Computed values

* Co(0001) on HfSi(210): r²SCAN+rVV10 (remark: this method failed its lab check) work of separation (WoS) 3.59 J/m², adhesion energy Wad (capped at twice the metal's surface energy) 3.59 J/m², angle of contact 66 deg
* tetragonal Zr3Te(100) on a cubic SrZrO3(100) substrate: r²SCAN+rVV10 (remark: this method failed a lab check: work of separation) work of interfacial separation 2.22 J/m²
* delafossite PtCoO2(01-12) on a hexagonal Hf(0001) substrate: r²SCAN+rVV10 work of interfacial separation 4.68 J/m², minimum atom–atom distance between film and substrate 2.16 Å, work function of PtCoO2 minus that of Hf 0.40 eV
* ZrSi2-type HfGe2(010) on a pyrite-type CuS2(100) substrate: r²SCAN+rVV10 work of interfacial separation 2.25 J/m², minimum atom–atom distance between film and substrate 2.41 Å, work function of HfGe2 minus that of CuS2 -0.83 eV
* hexagonal NbN(10-10) on a rhombohedral CuAlO2(01-12) substrate: r²SCAN+rVV10 (remark: this method failed a lab check: work of separation) work of interfacial separation 2.03 J/m²
* R-3m B(01-12) on P42/mnm SnO2(100): r²SCAN+rVV10 work of interfacial separation 3.43 J/m², minimum atom–atom distance between film and substrate 1.41 Å, interface dipole (ID) -0.54 eV
* hexagonal Pd2Si(10-10) on a rhombohedral BaNiF6(11-20) substrate: r²SCAN+rVV10 (remark: this method failed a lab check: work of separation) work of interfacial separation 1.47 J/m²
* Pm-3m ScAl3(100) on Fd-3m PrPt2(100): r²SCAN+rVV10 work of interfacial separation 3.28 J/m², minimum atom–atom distance between film and substrate 2.43 Å, work function of ScAl3 minus that of PrPt2 0.20 eV
* F-43m CuI(110) on Pbcn CaB2O4(001): r²SCAN+rVV10 work of interfacial separation 0.27 J/m², minimum atom–atom distance between film and substrate 2.03 Å, interface dipole (ID) 0.74 eV
* I-42m Cu2ZnSiTe4(001) on P63/mmc SrCuAs(10-10): r²SCAN+rVV10 work of interfacial separation 0.92 J/m², minimum atom–atom distance between film and substrate 2.39 Å, interface dipole (ID) 0.45 eV
* Pnma SrCaSi(100) on F-43m GaN(110): r²SCAN+rVV10 work of interfacial separation 1.56 J/m², minimum atom–atom distance between film and substrate 2.22 Å, interface dipole (ID) -2.51 eV
* hexagonal Ta2AlC(0001) on a cubic BaSnO3(110) substrate: r²SCAN+rVV10 (remark: this method failed a lab check: work of separation) work of interfacial separation 3.56 J/m²
* rhombohedral Ba2NF(10-14) on a tetragonal Cu2ZnSnSe4(001) substrate: r²SCAN+rVV10 work of interfacial separation 1.63 J/m², minimum atom–atom distance between film and substrate 1.93 Å, interface dipole (ID) -3.42 eV
* rhombohedral Ga2O3(0001) on a rhombohedral SnSb2Te4(0001) substrate: r²SCAN+rVV10 work of interfacial separation 0.42 J/m², minimum atom–atom distance between film and substrate 2.88 Å, interface dipole (ID) 1.07 eV
* Fm-3m Ag(110) on P-62m SrP(10-10): r²SCAN+rVV10 (remark: this method failed a lab check: work of separation) work of interfacial separation 1.55 J/m²
* rock-salt ThP(100) on an orthorhombic AuSn4(010) substrate: r²SCAN+rVV10 work of interfacial separation 1.37 J/m², minimum atom–atom distance between film and substrate 3.29 Å, work function of ThP minus that of AuSn4 -1.48 eV